Computed values

Within LAK on r2SCAN geometries, a Ga atom (neighbours O at 1.85, 1.86, 1.86 and 1.88 Å; nearest metal Zn at 2.82 Å; 1.75 Å from the defect) at an O vacancy with one H 3.6 Å away (charge 0; as H on metal; the missing O was bonded to 1 In, 2 Ga and 1 Zn; the metals nearest to the vacant site are Ga at 1.8 Å, Zn at 2.7 Å, Ga at 3.0 Å, Ga at 3.4 Å and Ga at 3.7 Å) in a-InGaZnO4 (low density, 4.75 g/cc) (remark: not checked against measurements; a learned potential made the glass; the isotropic part lacks core polarization; this form is never the stable one in HSE06) is found to have a Fermi contact term of the ⁶⁹Ga nucleus of 29.9 MHz, a ⁶⁹Ga hyperfine tensor eigenvalue closest to zero of 27.5 MHz, a ⁶⁹Ga hyperfine tensor eigenvalue of second-largest magnitude of 28.3 MHz and a principal ⁶⁹Ga hyperfine coupling constant of largest magnitude of 34.0 MHz.

Within LAK on r2SCAN geometries, a Ga atom (neighbours O at 1.85, 1.87, 1.91 and 2.20 Å; nearest metal Ga at 2.82 Å; 4.17 Å from the defect) at an O vacancy holding one H (charge 0; as H on metal; the missing O was bonded to 2 Ga and 1 Zn; nearest metals Ga at 1.6 Å, Zn at 1.8 Å, Ga at 3.0 Å, Zn at 3.3 Å and Ga at 3.4 Å) in a-Ga-Zn-O (cation ratio Ga:Zn = 2:1) (remark: not checked against measurements; a learned potential made the glass; the isotropic part lacks core polarization; this form is never the stable one in HSE06) is found to have a Fermi contact term of the ⁶⁹Ga nucleus of 785 MHz, a ⁶⁹Ga hyperfine tensor eigenvalue closest to zero of 744 MHz, a ⁶⁹Ga hyperfine tensor eigenvalue of second-largest magnitude of 747 MHz and a principal ⁶⁹Ga hyperfine coupling constant of largest magnitude of 864 MHz.